Simulation summary

compound & system & functional & remark & result \\
\hline
Ni(tmeda)Cl2 adsorbed on Ni/Si-terminated NiSi(111) precovered with 2.6 Si per nm² & 1.54 nm² cell, tmeda: tetramethylethylenediamine & r2SCAN+rVV10//rev-vdW-DF2 & the same calculation in rev-vdW-DF2 missed its lab check on clean surfaces; an adsorbed state may be short-lived; may be bound too weakly, as this method favours another spin & E_ads (negative if bound) -1.54 eV \\
CH₄ adsorbed on hydroxylated monoclinic HfO₂(-111), with 2.3 terminal OH, 2.3 bridging OH and 2.3 H₂O per nm² & molecular adsorption, coverage 0.76 nm⁻² & r2SCAN+rVV10 & not checked against measurements & adsorption energy E_ads (negative = exothermic) -0.24 eV \\
CH₃OH adsorbed on C49 TiSi₂(021) with Si termination (a < c < b setting) & - & RPBE//rev-vdW-DF2 & the same calculation in rev-vdW-DF2 missed its lab check & E_ads (negative if bound) -0.06 eV; formation energy taking CH₄(g), H₂O(g) and H₂(g) as reference states 1.23 eV \\
Al(C2H5)Cl2 adsorbed on Al/Ir-terminated IrAl(110) & - & RPBE//rev-vdW-DF2 & the same calculation in rev-vdW-DF2 missed its lab check & E_ads (negative if bound) -0.91 eV; E_form using solid Al and CH₄, HCl and H₂ gases as references -1.40 eV \\
Zr(NEtMe)4 adsorbed on amorphous InGaZnO4 with 6.9 OH per nm² & molecular adsorption, coverage 0.43 nm⁻² & ωB97M-V//r2SCAN+rVV10 & not checked against measurements; one small patch, and a learned potential made the glass; the surface is metastable, as it has a lower form; at best metastable, as a reacted form is lower in r2SCAN+rVV10 & adsorption energy E_ads (negative = exothermic) -2.39 eV \\
HfCl₄ adsorbed on single-layer MoSe₂ without a substrate & molecular adsorption, coverage 0.66 nm⁻² & HSE06-D3//r2SCAN+rVV10 & not checked against measurements & adsorption energy E_ads (negative = exothermic) -0.80 eV \\
CO on Si₀.₅Ge₀.₅(100)-(2×1):H, one H on every dimer atom & molecular adsorption, coverage 0.82 nm⁻² & RPBE-D3//r2SCAN+rVV10 & not checked against measurements; one random arrangement of the alloy; at best metastable, as a reacted form is lower in r2SCAN+rVV10 & adsorption energy E_ads (negative = exothermic) -0.14 eV \\
iPrOH adsorbed on W(110), with half a layer of O in threefold hollows (2×1) & molecular adsorption, coverage 0.88 nm⁻² & r2SCAN+rVV10 & not checked against measurements & adsorption energy E_ads (negative = exothermic) -1.11 eV \\
SiH4 adsorbed on InP(100)-(2×2), ending in P dimers with one H each & coverage 0.72 per nm², intact & rev-vdW-DF2//r2SCAN+rVV10 & not checked against measurements & adsorption energy E_ads (negative = exothermic) -0.26 eV \\
SiH2(NHtBu)2 adsorbed on bare monoclinic ZrO2(-111) & molecular adsorption, coverage 0.75 nm⁻² & rev-vdW-DF2//r2SCAN+rVV10 & not checked against measurements & adsorption energy E_ads (negative = exothermic) -1.94 eV \\
HNMe2 adsorbed on bare TiN(100) & molecular adsorption, coverage 0.86 nm⁻² & vdW-DF2 & the same calculation in r2SCAN+rVV10 missed its lab check & adsorption energy E_ads (negative = exothermic) -0.94 eV \\
SiI₃CH₃ adsorbed on the Si-terminated TiSi(210) surface (b < c < a) & - & r2SCAN+rVV10//rev-vdW-DF2 & the same calculation in rev-vdW-DF2 missed its lab check; an adsorbate has partly split; some starts fell apart, so it may be short-lived & E_ads (negative if bound) -1.87 eV; formation energy referenced to gas-phase CH₄, SiH₄, HI and H₂ -3.90 eV \\
N₂H₄ on Cl-precovered Rh(111) (6.0 Cl/nm²) & 1.01 nm² of surface per periodic cell & RPBE//rev-vdW-DF2 & the same calculation in rev-vdW-DF2 missed its lab check on clean surfaces & E_ads (negative if bound) -0.72 eV; ΔE_ads relative to the clean surface (positive = weaker adsorption) -0.12 eV \\
B₂H₆ on bare low-quartz SiO₂(0001) with siloxane bridges & molecular adsorption, coverage 0.70 nm⁻² & ωB97M-V//r2SCAN+rVV10 & not checked against measurements & adsorption energy E_ads (negative = exothermic) -0.28 eV \\
RuOF/Ru(0001) & - & RPBE//rev-vdW-DF2 & the same calculation in rev-vdW-DF2 missed its lab check & E_ads (negative if bound) -3.94 eV; E_form using solid Ru and HF, H₂O and H₂ gases as references 0.77 eV \\
Ru(EtCp)2 adsorbed on a free monolayer of WSe2 & molecular adsorption, coverage 0.66 nm⁻² & r2SCAN+rVV10 & not checked against measurements & adsorption energy E_ads (negative = exothermic) -0.67 eV \\